CuAu-I ordered InGaAs2 (P-4m2), As on Ga's site, an ordered alloy, in its lowest form at each charge by DD-r2SCAN (remark: not checked against measurements) → lowest principal value of the elastic dipole (positive if it expands the crystal) (charge 0) 3.9 eV, middle principal value of the elastic dipole (positive if it expands the crystal) (charge 0) 5.5 eV, highest principal value of the elastic dipole (positive if it expands the crystal) (charge 0) 5.5 eV
m-phase (P21/c) HfO2 containing 6.25 at.% Al on a cation basis and compensating V_O on 1.56% of the O sites, with Al successively filling adjacent cation planes parallel to (001) of the polar phase, Hf30Al2O63 supercell, zero stress by LDA (remark: not checked against measurements) → energy relative to the polar Pca21 phase -41.7 meV per formula unit
Au1 Li2 Sb1 (F-43m), geometry optimized at the r²SCAN level by r2SCAN with spin–orbit coupling (remark: the lattice has imaginary phonons at 295 K in one or more functionals) → product ρλ of resistivity and mean free path (constant mean free path) 127 ×10⁻¹⁶ Ω m²
H-covered In0.5Ga0.5P(001)-2×2, band of the bend of PH bonded to Ga, In and P (the lower in wavenumber of 2 such; one mode per cell) at the reacting site before the step PH3(g) + H* → PH2* + H2(g) (at a surface P atom; with one H on each dimer), 1.3 nm² surface cell by r2SCAN+rVV10 (remark: not checked against measurements) → infrared intensity (per cell, field normal to the surface) 0.0 km/mol
pair of neutral N and Y atoms in vacuum, head-on approach along the lowest potential curve found, at the stated c.m. energy by scalar-relativistic MP2 (remark: not checked against measurements) → distance of closest approach (at 1 eV) 1.360 Å, distance of closest approach (at 3 eV) 1.311 Å, distance of closest approach (at 10 eV) 1.197 Å, distance of closest approach (at 30 eV) 1.038 Å, distance of closest approach (at 100 eV) 0.831 Å, distance of closest approach (at 300 eV) 0.626 Å
*Mo(NH2)Br + *H → *Mo(NH2) + *HBr over Mo/N-terminated β-phase Mo2N(001) by harmonic transition-state theory on optB88-vdW//rev-vdW-DF2 (remark: the same calculation in rev-vdW-DF2 missed its lab check on barriers; the program warned about an electronic state; the saddle is only one stage's, and another may be higher; DFT didn't follow the whole path) → log10 of the forward rate constant in s⁻¹ (200 °C, per site at unit coverages) -15.1, log10 of the forward rate constant in s⁻¹ (300 °C, per site at unit coverages) -9.9, log10 of the forward rate constant in s⁻¹ (400 °C, per site at unit coverages) -6.3
gas-phase dissociative electron attachment e⁻ + Ru(dmbd)(CO)2 → Ru(dmbd)(CO)⁻ + CO, dmbd: 2,3-dimethylbutadiene by ωB97M-V//ωB97X-D3(BJ) (remark: not checked against measurements) → thermochemical threshold energy at 0 K 1.05 eV
Ge_W in a-WN, mean across local environments, one per site by RPBE on r2SCAN geometries (remark: not checked against measurements; a learned potential made the glass; some hops don't start from their lowest state; only 2 sites gave a value; sites were chosen for an easy hop of the host's atom) → binding energy to a neighbouring W vacancy (positive if they attract) -0.24 eV, barrier to hop into a neighbouring W vacancy 0.52 eV
the gas-phase dissociation TeHBr → TeH + Br by CCSD(T)//ωB97X-D3(BJ) (remark: not checked against measurements) → bond dissociation energy at 0 K 1.98 eV
(101)-oriented α-cristobalite SiO2 with a single-silanol surface concentration of 4.9 × 10¹⁴ cm⁻², C atom (in C5H13OSi; bonded to 3 H and C; one of 2 alike) of the adsorbed product of the step O-SiMe2(NMe2)* + iPrOH → O-SiMe2(OiPr)* + HNMe2 (earlier: SiMe2(NMe2)2 binds at O-H and loses NMe2 as HNMe2), 0.61 nm⁻² coverage by r2SCAN ΔSCF on r2SCAN+rVV10 geometries (remark: not checked against measurements; the product may have lower forms) → core-level C 1s binding-energy shift (relative to C bonded to 3 H and C in gaseous iPrOH) -0.03 eV, initial-state part of the C 1s shift (relative to C bonded to 3 H and C in gaseous iPrOH) 0.82 eV, final-state (screening) part of the C 1s shift (relative to C bonded to 3 H and C in gaseous iPrOH) -0.85 eV
zinc-blende AlAs (F-43m), Mg on Al's site, charge -1, no free-carrier scattering, 1e20 defects/cm³ by r2SCAN + T-matrix and Boltzmann transport (remark: this method missed its lab check on dopants that give free carriers; the defect's scattering is probably a little low) → mean phonon-defect scattering rate (0.5 THz) 0.0082 ns⁻¹, mean phonon-defect scattering rate (1 THz) 0.14 ns⁻¹, mean phonon-defect scattering rate (1.5 THz) 1.0 ns⁻¹, mean phonon-defect scattering rate (2 THz) 8.0 ns⁻¹, mean phonon-defect scattering rate (3 THz) 55 ns⁻¹, mean phonon-defect scattering rate (4 THz) 30 ns⁻¹
F-43m InP host with silicon incorporated at 1.56% of the phosphorus lattice positions (3.1×10²⁰ cm⁻³), neutral dopants periodically arranged on sites of -43m symmetry, undoped lattice constants from r2SCAN+rVV10 by r²SCAN (remark: not checked against measurements) → mean nearest-neighbor distance of Si 2.539 Å, displacement of Si from the lattice site 0.00 Å, mean nearest-neighbor distance of the replaced atom in the undoped host 2.549 Å
gaseous GeH2Cl, name: chlorogermyl radical by ωB97M-V//ωB97X-D3(BJ) → change in the cation's energy on relaxing from the neutral's geometry -1.00 eV, change in the anion's energy on relaxing from the neutral's geometry -0.78 eV
4H-carborundum (P6_3mc), O–N defect pair (O_C–N_C), most favourable atomic arrangement for each defect charge by DD-r2SCAN (remark: its two charges lie on unlike sites or axes; not checked against measurements) → transition level above valence band (+1/-1) 3.01 eV, pressure coefficient of the transition level's height above the valence band (+1/-1) 13 meV/GPa, pressure coefficient of the transition level's depth below the conduction band (+1/-1) -10 meV/GPa
β-Si3N4(0001) with 6.0 × 10¹⁴ NH2/cm² and 6.0 × 10¹⁴ NH/cm², etch step (*N)2HfF2 + HCl(g) → (*N)HfClF2 + *NH (HCl breaking the Hf-N back bond; once the site has reacted with 1 HF; Hf in place of the reacting Si atom; the site also has a dative bond to *NH; the site also has a dative bond to *NH2), cell area 1.50 nm² by HSE06-D3(BJ)//r2SCAN+rVV10 (remark: not checked against measurements; other bonds change too) → reaction energy (from the separated reactants to the product, at the best site found) -1.27 eV
gas-phase reaction CH3N(CH3)CHCHN(CH3)CH3 → CH3N(CH3)CCH + HN(CH3)2 by RPBE//PBE0-D3(BJ) (remark: not checked against measurements) → reaction enthalpy at 298 K 126.3 kJ/mol
bilayer α-In2Se3 with oppositely polarized layers (tetrahedral sides inward) in AcBbA BcCaB registry, vertical pressure P_z = 4 GPa, site labels in bottom-up order, uppercase anions by rev-vdW-DF2 (remark: not checked against measurements; a layer's own planes slip at some shifts, so it may keep its form only by symmetry) → valence band maximum relative to the vacuum above -6.559 eV, conduction band minimum relative to the vacuum above -6.070 eV
gas-phase reaction As(iPr)3 → AsH(iPr)2 + propene by ωB97M(2)//PBE0-D3(BJ) (remark: not checked against measurements) → reaction enthalpy at 298 K 91.4 kJ/mol
clean Si(001)-(2×1) surface, ε_xx = ε_yy = +1.5%, reaction In (second layer) + Si (top layer) → In (top layer) + Si (second layer) (direct exchange between the top two layers; the two bonded atoms swap places directly, with no adatom or vacancy to help), 2.44 nm² supercell by RPBE//r2SCAN+rVV10 (remark: not checked against measurements) → reaction energy -0.58 eV
bare C54-TiSi2(001), surface Ti atom (bonded to 8 Si, and to O of the adsorbate; level with the adsorbate-free surface's top heavy atom; one of 2 alike) beside intact adsorbed acetylacetone (enol), coverage 0.64 per nm² by r2SCAN ΔSCF on r2SCAN+rVV10 geometries (remark: its lab check passed, but had no case like this; the thin slab distorts; the surface is metastable, as it has a lower form) → core-level Ti 2p3/2 binding-energy shift (relative to the substrate's own line) 0.71 eV, initial-state part of the Ti 2p3/2 shift (relative to the substrate's own line) 1.04 eV, final-state (screening) part of the Ti 2p3/2 shift (relative to the substrate's own line) -0.33 eV
Ni(tmeda)Cl2 adsorbed on Ni/Si-terminated NiSi(010) (axes b < a < c), tmeda: tetramethylethylenediamine by optB88-vdW//rev-vdW-DF2 (remark: the same calculation in rev-vdW-DF2 missed its lab check on binding energies; some starts fell apart, so it may be short-lived) → harmonic free energy of adsorption at 10 Pa (200 °C) -1.66 eV, harmonic free energy of adsorption at 10 Pa (300 °C) -1.38 eV, harmonic free energy of adsorption at 10 Pa (400 °C) -1.11 eV
gas-phase ion-pair dissociation e⁻ + GeOF2 → GeOF⁺ + F⁻ + e⁻ by PBE0-D3(BJ)//ωB97X-D3(BJ) (remark: not checked against measurements) → thermochemical threshold energy at 0 K 11.49 eV
the gas-phase dissociation Ru(CO)(NH3)⁺ → Ru(NH3)⁺ + CO by ωB97M-V//ωB97X-D3(BJ) (remark: not checked against measurements; unsure, as CCSD(T) disagrees; a ground state's spin is unsure) → dissociation energy at 0 K 1.60 eV
Ti(0001) with one top-layer Ti atom replaced by Mo by BEEF-vdW on rescaled rev-vdW-DF2 geometries (remark: the same calculation in rev-vdW-DF2 missed its lab check on pure metals; magnetic, but relaxed without spin) → substitution energy (Mo taken from solid Mo, Ti returned to solid Ti) 0.23 eV
free-standing defect-free graphene with one Al adatom, at 6% biaxial tensile strain, where the adatom comes to rest by r2SCAN+rVV10 → Bader charge of Al 0.82 e, shortest Al-C distance 2.59 Å
OH-terminated m-ZrO2(-111) (4.5 bridging OH nm⁻²), C atom (in C5H7O2; bonded to O and 2 C; one of 2 alike) of reacted acetylacetone (enol) (split into C5H7O2 (on Zr) and H (on O)), 0.75 nm⁻² coverage by r2SCAN ΔSCF on r2SCAN+rVV10 geometries (remark: not checked against measurements; other products may be lower; less sure, as electrons probably drifted into a level that the hole pulls down) → core-level C 1s binding-energy shift (relative to C bonded to O and 2 C in gaseous Hacac, 1.25, 1.43 and 1.50 Å from its heavy neighbours) -1.15 eV, final-state (screening) part of the C 1s shift (relative to C bonded to O and 2 C in gaseous Hacac, 1.25, 1.43 and 1.50 Å from its heavy neighbours) -1.53 eV
the gas-phase dissociation SiMe2(NH2) → SiMe(NH2) + CH3 by B2GP-PLYP-D3(BJ)//ωB97X-D3(BJ) (remark: not checked against measurements) → bond dissociation energy at 0 K 2.07 eV
hydrogenated a-SiCN containing 39 atom % H (Si36N22C28H54 supercell), reaction Si-C + HF → Si-F + H-C of one molecule with one Si-C bond, one bond chosen for a low TS, 1.92 Å long, coordination 2 N + 2 C at the attacked Si and 1 H + 3 Si at the leaving C, angles to the bond at that C 93°, 102°, 146° by transition-state theory on r2SCAN+rVV10 (remark: not checked against measurements; the glass is a bond-switching model; no tunnelling or back reaction) → log10 of the prefactor in s⁻¹ (including the zero-point term, 900 °C) 12.5
wurtzite AlN co-doped with Zn (8.33% of cation sites) and Zr (8.33% of cation sites), (0001) film, biaxial strain ε = -1%, one quasi-random cation arrangement in an Al40Zn4Zr4N48 cell by r2SCAN+rVV10 → effective coordination number of N 3.9, mean bond length of N 1.904 Å
tetragonal rutile tin(IV) oxide, Cd at the Sn position (Cd_Sn), chemical potentials referenced to the elemental phases by HSE06 (remark: not checked against measurements) → formation energy with Fermi level in mid gap 5.99 eV, most stable charge with Fermi level in mid gap -2 e, formation energy with Fermi level at valence band top (charge 0) 6.63 eV, formation energy with Fermi level at valence band top (charge -1) 7.56 eV, formation energy with Fermi level at valence band top (charge -2) 8.85 eV
antipolar Pbca phase of HfO2 with 12.5% Ce substitution on the cation sublattice, stress-free, Hf28Ce4O64 SQS supercell, one configuration by HSE06 on r2SCAN+rVV10 geometries (remark: not checked against measurements) → highest filled level relative to the polar Pca21 phase's (aligned at the anions) -0.11 eV, lowest empty level relative to the polar Pca21 phase's (aligned at the anions) 0.01 eV
unsupported 8-cation-layer (111) slab cleaved from ferroelectric o-HfO2 (Pca21), polar c axis, OH⁻ groups added to the positive face and H⁺ ions to the negative face, 1 of each per 45 Å² surface cell by LDA on r2SCAN+rVV10 geometries (remark: not checked against measurements) → surface energy (mean of both faces, relative to the crystal and free H2O at 0 K) 1.2 J/m², energy relative to the bulk monoclinic (P21/c) phase and free H2O at 0 K 253.8 meV per cation, energy of the crystal that it was cut from relative to the bulk monoclinic (P21/c) phase 48.6 meV per cation, energy change from the bare film (per pair of charges put on the faces, taking up H2O, negative if favorable) -3.448 eV